Calculated properties

- TaSSe, sheet, +1% biaxial strain in its plane: r2SCAN meta-GGA (remark: doubtful) E_vac − EF 5.87 eV